Compound, Space group, System, Method, Remark, Result
TiN, Fm-3m, "B step (close-packed, with a triangular microfacet) on the N-ended (111) surface, unreconstructed, one layer high, from the vicinal (332) surface with terraces 13.8 Å wide, second lowest-energy edge termination in PBEsol at midway chemical potentials, whose least coordinated atom is N with 2 neighbours, with 0.33 more N atoms per period than the crystal and its terraces would have", PBEsol, the same calculation in r2SCAN+rVV10 missed its lab check; may include a rearrangement that the flat terrace's cell can't make; the unreconstructed terrace may be unstable against steps, "formation energy per step period at the center of the chemical potential range bounded by the pure elements 2237 meV; formation energy per unit length of step edge (chemical potentials centered between the pure-element bounds) 751.1 meV/Å; E_step per period (Ti-rich, μ_Ti = μ of pure Ti) 2884 meV; E_step per period (N-rich, μ_N = μ of pure N) 1589 meV"
zinc-blende boron monophosphide, F-43m, "Y_{B} center, neutral, Y relaxed off the site", r²SCAN + T-matrix and Boltzmann transport, "this method missed its lab check; may not be converged in the phonon mesh; rough, as it's largely extrapolated to long waves", "kL (300 K, defect conc. 1e21 cm⁻³) 32.3 W/(m·K)"
gas-phase DEA reaction PtO(OH) + e⁻ → Pt(OH)⁻ + O, -, -, PBE0-D3(BJ)//ωB97X-D3(BJ), not checked against measurements, thermochemical threshold at 0 K 2.56 eV
2H-WSe2 (P63/mmc) doped on the W site to Nb/(Nb + W) = 12.5% (2.0×10²¹ cm⁻³), -, "bulk layered crystal, periodic array of neutral dopants, at the undoped r2SCAN+rVV10 lattice, no spin-orbit coupling", HSE06 on r²SCAN+rVV10 geometries, this method missed its lab check; the sampled k-points may miss some valleys, optical effective mass for the same hole doping modelled by a uniform neutralising background instead of dopants 0.798 m_e; unscreened plasma energy of the pristine host with as many holes and a uniform compensating background charge 1.87 eV
gas-phase electron-impact dissociative ionization e + TaF2Cl2 → TaFCl2⁺ + F + 2e, -, -, B2GP-PLYP-D3(BJ)//ωB97X-D3(BJ), not checked against measurements, thermochemical threshold at 0 K 13.54 eV
alpha-quartz SiO2, P3221, "Ir on Si's site, net spin 0 μB at charge +1 and 1 μB at charge 0, in a metastable form at charge 0", HSE06, "such barriers missed their lab check, and real ones can be far lower", "classical hole trapping barrier from configuration-coordinate potential energy curves, defect charge 0 before capture 0.50 eV; Marcus hole-capture barrier, q = 0 0.23 eV"
RuSi, Pm-3m, "interstitial O, under 1 bar each of H2O and H2, if no compound forms", RPBE on rescaled r²SCAN geometries, not checked against measurements, log₁₀ solubility of O (O/host atomic ratio) at 100 °C -57.9; log₁₀ solubility of O (O/host atomic ratio) at 400 °C -32.7; log₁₀ solubility of O (O/host atomic ratio) at 800 °C -20.8
"ZrO2 in the polar orthorhombic Pca2_1 structure with La replacing 3.12% and Gd replacing 3.12% of the cations, charge-balanced by vacancies on 1.56% of the O sites", -, "stress-free, one quasi-random Zr30LaGdO63 cell, uniform polarization reversal with the polar and spacer layers swapping roles", HSE06 on r²SCAN+rVV10 geometries, not checked against measurements, barrier height for polarization switching 35.2 meV per formula unit
a shorted capacitor of wurtzite Al0.67Sc0.33N (0001) between B-ended TiB2(0001) electrodes, -, "8 cation planes thick, ordered alloy with zigzag chains of the rarer cation, AlB2-type TiB2 strained to fit the film, abrupt single-domain model", PBEsol in Quantum ESPRESSO on r²SCAN+rVV10 geometries, not checked against measurements; the electrode is strained by up to 6.8%; an electrode reconstructed, "E⊥ in the film (normal to the film plane, negative if opposing P) 7.4 MV/cm"
gaseous CoCp(CNMe), -, name: (cyclopentadienyl)(methyl isocyanide)cobalt, ωB97X-D3(BJ), -, zero-point vibrational energy 3.587 eV
wurtzite Al0.75Sc0.25N with B on 12.5% of the cation sites, -, "stress-free, one quasi-random Al30Sc12B6N48 cell", r2SCAN, the same calculation in r2SCAN+rVV10 missed its lab check, high-frequency dielectric constant perpendicular to the c axis 4.99; high-frequency dielectric constant parallel to the c axis 5.18
Ru segregant at the O-terminated Mo(110)/SiO2(0001) coincidence interface (SiO2 as α-quartz), -, "one solute atom per 1.19 nm², matched at 17:6 surface cells, rotated by 4.7°, SiO2 strained by -0.9% and -4.3%", r2SCAN, "not checked against measurements; an idealized interface, with no sites tried inside the SiO2; the partner has distorted", "lowest segregation energy, referenced to a substitutional site in bulk Mo (negative values favour segregation) -0.80 eV"
"gaseous (N,N'-diisopropylacetamidinato)copper dimer ([Cu(iPr-amd)]2)", -, "Cu atom (bonded to 2 N; one of 2 alike), isolated molecule", PBEsol ΔSCF on r²SCAN+rVV10 geometries, "its lab check passed, but lacked some of these elements; its calibration, in a metal, may not carry over; less sure for a transition metal in a compound", "Cu 2p3/2 core ionization energy (vacuum-level reference, calibrated using one measured peak) 937.57 eV"
Dy-substituted GaN in the rocksalt structure (Dy cation-site fraction 25%), -, "stress-free, one quasi-random Ga36Dy12N48 cell", PBEsol, the same calculation in r2SCAN+rVV10 missed its lab check, energy referenced to the wurtzite polymorph 502.8 meV per formula unit
"Cu native-oxide surrogate, Cu2O(100) with 5.6 bridging OH per square nanometer", -, "reaction Ru(EtCp)2 → C14H17Ru* + H* (by C-H scission, and then H2O leaves to the gas; Ru(EtCp)2 = bis(ethylcyclopentadienyl)ruthenium) at a full inhibitor layer of bis(dimethylamino)dimethylsilane (bound by SiMe2(NMe2)2 + H* → SiC4H12N* + C2H7N; 1.4 per nm²), 1.43 nm² cell", r²SCAN+rVV10, -, transition-state H–O distance (reacting atoms) 1.31 Å; transition-state C–Cu distance (reacting atoms) 1.96 Å; transition-state C–H distance (reacting atoms) 1.37 Å; transition-state O–Cu distance (reacting atoms) 2.68 Å
"slab model of the tetragonal HfO2 (101) surface (P42/nmc, free-standing, 3 cation layers)", -, "indexed on a 3.6 × 3.6 × 5.2 Å cell, with 4 × (O replaced by 2 F) on each face per 45 Å² cell", HSE06 on r²SCAN+rVV10 geometries, not checked against measurements; it may have no barrier to the lower form; only metastable, "surface energy σ (mean of both faces, relative to the crystal and free HF and H2O at 0 K) -0.56 J/m2; E − E_ref (ref.: bulk monoclinic P21/c with isolated HF and H2O at 0 K) -103.8 meV per cation; ΔE per O → 2 F exchange vs. the bare slab (HF in, H2O out, negative if favorable) -1.218 eV; magnitude of the vacuum-level step across the film 0.00 eV; change in ionization potential relative to the bare film (from the bulk VBM, averaged over both surfaces) 3.10 eV"
substitutional Mo at a top-layer Si site of Co/Si-terminated CoSi(100), -, -, BEEF-vdW on rescaled rev-vdW-DF2 geometries, the same calculation in rev-vdW-DF2 missed its lab check on pure metals; the clean slab may be magnetic, "ΔE_sub (Mo from Mo(s), Si to Si(s)) 1.93 eV"
carbon-doped oxide (SiCOH) with two CH3 for every three Si (amorphous Si27C18O45H54 model), -, "one CO molecule, at one cell's bottleneck, centred 1.91 Å from the nearest atom of the undisturbed glass, closest contact C to H 2.48 Å", r²SCAN+rVV10, "the glass is a bond-switching model; the top is approximate, as no saddle converged", "distance covered in the barrier-crossing hop 8.0 Å; greatest start-to-end displacement of an atom of the glass matrix in the activated hop 0.5 Å; energy barrier for that single jump from its higher-energy side at coarser settings 0.14 eV; hopping barrier for that one jump from its deeper minimum, using coarser settings 0.16 eV"
an isolated pair of neutral Ti and Bi atoms, -, lowest electronic state found, scalar-relativistic r²SCAN, -, relative energy E_rel of the second-lowest vs. the lowest electronic configuration found at 1.3 Å 0.97 eV; relative energy E_rel of the second-lowest vs. the lowest electronic configuration found at 1.4 Å 0.90 eV; relative energy E_rel of the second-lowest vs. the lowest electronic configuration found at 1.5 Å 0.18 eV; relative energy E_rel of the second-lowest vs. the lowest electronic configuration found at 1.6 Å 0.29 eV; relative energy E_rel of the second-lowest vs. the lowest electronic configuration found at 1.8 Å 0.64 eV; relative energy E_rel of the second-lowest vs. the lowest electronic configuration found at 2 Å 0.09 eV
wurtzite-structure AlN containing 12.5 at.% calcium and 12.5 at.% silicon relative to total cations, -, "stress-free, one quasi-random Al36Ca6Si6N48 cell", r2SCAN, -, "open-circuit LA velocity along c, vL^D 10.23 km/s"
"wurtzite AlN with Mg on 25% of the cation sites and Hf on 25% of the cation sites, with the dopants confined to every second basal plane", -, "stress-free, Al24Mg12Hf12N48 cell, single domain", r2SCAN, not checked against measurements, "piezoelectric stress constant e33 1.96 C/m2; piezoelectric stress constant e31 -0.52 C/m2; piezoelectric stress constant e15 -0.33 C/m2; e31,f piezoelectric coefficient of a substrate-clamped film -1.66 C/m2"
Br adsorbed on free-standing single-layer 2H-WSe2, -, -, r²SCAN+rVV10, not checked against measurements, binding energy of the free neutral atom to the sheet (positive if bound) 0.83 eV
4H-carborundum, P63mc, "vanadium-on-silicon substitution, on the quasi-cubic site of Si, net spin 1 μB at charge 0 and 2 μB at charge -1", HISS, such values missed their lab check, "vertical transition energy for radiative electron capture, initial charge state 0 1.27 eV; vertical photoionisation energy for electron release from charge state -1 2.13 eV; classical (Franck-Condon) emission energy for radiative hole capture at charge -1 1.55 eV; E_abs for hole photoemission to the valence band from q = 0 (vertical) 2.42 eV"
"H-covered Si0.25Ge0.75(001), 2×1 reconstructed", -, "reaction H* + H* → H2(g) (recombinative desorption) at the two atoms of one dimer (Si-H and Si-H), 2.51 nm² cell", RPBE//r²SCAN+rVV10, not checked against measurements; one random arrangement of the alloy, "ΔE_rxn (separated products) 1.74 eV; reaction energy to the adsorbed products, before desorption 1.75 eV; desorption energy of the gaseous product -0.01 eV"